DFT results

Reacted trimethyl(pyrrolidino)silane (turned into C7H18NSi (with H from the slab, with no bond to the surface)) on hydroxylated anatase TiO$_{2}$(001) at a terminal OH coverage of 4.7 nm⁻² (surface coverage 0.78 nm⁻²) was studied in r2SCAN on r2SCAN+rVV10 geometries (remark: the real surface's full reconstruction is left out; other products may be lower), where its change in vacuum level on adsorption (after minus before) equals -1.68 eV. Intact adsorbed W(NtBu)2(NMe2)2 on (101)-oriented α-cristobalite SiO$_{2}$ with surface concentrations of 2.4 × 10¹⁴ OSi(CH3)3/cm² and 2.4 × 10¹⁴ OH/cm² (surface coverage 0.61 nm⁻²) was studied in r2SCAN on r2SCAN+rVV10 geometries (remark: one of several forms of this termination), where its change in vacuum level on adsorption (after minus before) equals 0.07 eV. The adsorbed product of the step O-H* + O-WCl4* → (O)2WCl3* + HCl (earlier: WCl5 binds at O-H and loses Cl as HCl) on hydroxylated α-Al$_{2}$O$_{3}$ (0001) facet with bridge-bonded OH at a surface concentration of 15.3/nm² (surface coverage 0.73 nm⁻²) was studied in r2SCAN on r2SCAN+rVV10 geometries (remark: the product may have lower forms), where its change in vacuum level on adsorption (after minus before) equals 1.65 eV. Intact adsorbed acetylacetone (enol) on bare 2×2 adatom–rest-atom reconstructed (111) face of Si (surface coverage 0.65 nm⁻²) was studied in r2SCAN on r2SCAN+rVV10 geometries (remark: the real surface's full reconstruction is left out; at best metastable, as a reacted form is lower), where its change in vacuum level on adsorption (after minus before) equals -0.26 eV.